Computed values

Q: What does DFT (PBE) give for a neutral missing O atom (site 6 of 6) in monoclinic WO3 (P21/c) (32-atom simulation cell, W-rich chemical potentials) (remark: doubtful)?
A: The defect formation energy is 1.37 eV.

Task: estimate the MACE-MPA-0 (machine-learned potential) result for a neutral Ge interstitial in Ge3Si (P63mc) (32-atom cell, Ge-rich).
Answer: defect formation energy 2.50 eV

Q: What does r2SCAN meta-GGA give for a neutral missing Sn atom in ordered Sn0.25Ge0.75 (P3m1) (36-atom simulation cell, Ge-rich chemical potentials)?
A: The defect formation energy is 2.56 eV.

Q: What does PET-MAD-S 1.6 (machine-learned potential) give for a neutral native Al interstitial in hcp Al (supercell size: 48 atoms, reference: pure elements)?
A: The defect formation energy is 2.83 eV.

Q: What does r²SCAN+rVV10 give for a neutral S vacancy in Al2SeS (P-6m2) (32-atom cell, from the pure elements) (remark: doubtful: it includes the strain energy of another functional's geometry)?
A: The defect formation energy is 4.31 eV.

Q: What does PET-OMat-S (machine-learned potential) give for a neutral missing Se atom (next to 3 Ta) in TaMoSe4 (P-6m2) (supercell size: 24 atoms, reference: pure elements) (remark: doubtful: it includes the strain energy of another functional's geometry)?
A: The defect formation energy is 2.61 eV.

Q: What does DFT (PBE) give for a neutral missing Sb atom (site 3 of 4) in ordered Sb2Se0.5Te2.5 (P1) (supercell size: 30 atoms, reference: pure elements)?
A: The defect formation energy is 1.74 eV.

Task: estimate the PBE+D3(BJ) result for a neutral Se vacancy (site 2 of 6) in WMoSe3Te (P3m1) (36-atom cell, from the pure elements).
Answer: defect formation energy 3.17 eV

Q: What does r²SCAN+D4 give for a neutral missing Se atom (site 1 of 2) in Bi3SbSe2Te4 (Cm) (supercell size: 30 atoms, reference: pure elements) (remark: doubtful: it includes the strain energy of another functional's geometry)?
A: The defect formation energy is 1.77 eV.

Q: What does DFT (PBEsol) give for the neutral Li interstitial in CuAlTi2O6 (R3) (supercell size: 40 atoms, reference: pure elements)?
A: The defect formation energy is 0.06 eV.

Q: What does DFT (PBE) give for a neutral S vacancy in RbLaS2 (R-3m) (under -2% of biaxial strain in the (0001) plane, 28-atom cell, from the pure elements)?
A: The defect formation energy is 4.66 eV.

Task: estimate the PET-OMat-S (machine-learned potential) result for a neutral C vacancy in a sheet of GeC (32-atom cell, C-rich).
Answer: defect formation energy 1.74 eV

Q: What does r2SCAN meta-GGA give for a neutral missing In atom in LaIn3 (Pm-3m) (32-atom simulation cell, La-rich chemical potentials)?
A: The defect formation energy is 0.67 eV.

Task: estimate the DFT (PBE) result for the neutral O interstitial in SiC (I-4m2) (+1% biaxial (001) strain, 32-atom supercell, Si-rich conditions).
Answer: defect formation energy 1.16 eV

Task: estimate the DFT (PBEsol) result for a neutral Al-on-Ga antisite (site 5 of 5) in ordered Ga0.625Al0.375N (P3m1) (supercell size: 48 atoms, reference: pure elements) (remark: doubtful: it includes the strain energy of another functional's geometry).
Answer: defect formation energy -1.96 eV

Q: What does DFT (PBEsol) give for a neutral S-on-Se antisite in Cd2SSe (P4/mmm) (32-atom cell, from the pure elements)?
A: The defect formation energy is -0.22 eV.

Task: estimate the PBE+D4 result for a neutral native Br interstitial in Ca2NBr (R-3m) (+2.25% biaxial epitaxial strain on (0001) (ordered-phase indexing), 28-atom simulation cell, elemental phases as reference) (remark: doubtful: it includes the strain energy of another functional's geometry).
Answer: defect formation energy 2.43 eV

Task: estimate the WC result for a neutral Mo-on-Al antisite in Mo6AlSi (Pm-3) (supercell size: 32 atoms, reference: pure elements) (remark: doubtful: it includes the strain energy of another functional's geometry).
Answer: defect formation energy 2.06 eV

Q: What does SevenNet-l3i5 (machine-learned potential) give for a neutral Al vacancy in MgZnAl4O8 (F-43m) (28-atom cell, from the pure elements)?
A: The defect formation energy is 11.28 eV.

Q: What does DFT (PBE) give for a neutral S-on-Se antisite in CdMgSSe (R3m) (supercell size: 28 atoms, reference: pure elements)?
A: The defect formation energy is -0.23 eV.

Task: estimate the optB88-vdW result for a neutral Hf-on-Sn antisite in Hf2SnSiO8 (I-4m2) (supercell size: 48 atoms, reference: pure elements) (remark: doubtful: it includes the strain energy of another functional's geometry).
Answer: defect formation energy -5.57 eV

Q: What does DFT (PBEsol) give for a neutral missing Ti atom (site 4 of 4) in ZrTiSiGe (Pm) (supercell size: 32 atoms, reference: pure elements)?
A: The defect formation energy is 2.68 eV.

Q: What does MACE-MPA-0 (machine-learned potential) give for a neutral In-on-P antisite in ordered InP0.25Sb0.75 (Pmm2) (supercell size: 32 atoms, reference: pure elements)?
A: The defect formation energy is 0.98 eV.

Q: What does MACE-MPA-0 (machine-learned potential) give for a neutral missing K atom (site 2 of 2) in ordered K0.8Na0.2Cl (Immm) (supercell size: 30 atoms, reference: pure elements)?
A: The defect formation energy is 3.36 eV.

Q: What does LAK give for a neutral missing Sn atom in ordered Sn0.25Si0.75 (P-6m2) (32-atom simulation cell, Si-rich chemical potentials) (remark: doubtful: it includes the strain energy of another functional's geometry)?
A: The defect formation energy is 2.13 eV.

Task: estimate the DFT (PBEsol) result for a neutral O vacancy (site 5 of 5) in K2SbNbO6 (Pmm2) (40-atom cell, from the pure elements).
Answer: defect formation energy 3.15 eV

Q: What does DFT (PBE) give for a neutral missing S atom in AgBiS2 (R-3m) (supercell size: 28 atoms, reference: pure elements)?
A: The defect formation energy is 1.40 eV.

Task: estimate the PET-MAD-S 1.6 (machine-learned potential) result for a neutral Ag-on-Al antisite (next to 3 Ag and 9 Al) in AgAl6 (C2/m) (28-atom simulation cell, Al-rich chemical potentials).
Answer: defect formation energy -0.10 eV

Q: What does DFT (PBE) give for a neutral Ga-on-P antisite in AlGa3AsP3 (R3m) (supercell size: 32 atoms, reference: pure elements) (remark: doubtful: it includes the strain energy of another functional's geometry)?
A: The defect formation energy is 2.91 eV.

Task: estimate the DFT (PBEsol) result for a neutral missing Sn atom (next to 3 Ge and 1 Si) in Sn3Ge5Si4 (P3m1) (supercell size: 36 atoms, reference: pure elements) (remark: doubtful: the cell isn't fully relaxed).
Answer: defect formation energy 0.51 eV

Q: What does DFT (PBEsol) give for a neutral Si-on-Ge antisite in WGeSi (C2/m) (36-atom cell, from the pure elements)?
A: The defect formation energy is -0.58 eV.

Q: What does DFT-LDA give for a neutral missing Li atom in a sheet of LiOH (supercell size: 24 atoms, reference: pure elements) (remark: doubtful: it includes the strain energy of another functional's geometry)?
A: The defect formation energy is 5.29 eV.